Computed values

crystal, system, theory, remark, result
an O vacancy near the interface of amorphous La2O3 on amorphous SiO2, "4.9 Å into the amorphous La2O3 from interface 1, at a site bonded to 4 La", r²SCAN, one site in one model; the glass itself may hold the carrier; includes a wider rearrangement of the stack; not converged with the cell's size; the same calculation in HSE06 missed its lab check, Fermi level above the amorphous La₂O₃ VBM at which charge states +1 and 0 have equal formation energy 3.18 eV
an O vacancy with added H near the interface of amorphous La2O3 on amorphous HfO2, 0.5 Å into the amorphous HfO2 from interface 1, HISS, one site in one model; the glass itself may hold the carrier; the same calculation in HSE06 missed its lab check, Fermi level above the amorphous La₂O₃ VBM at which charge states +1 and -1 have equal formation energy 4.84 eV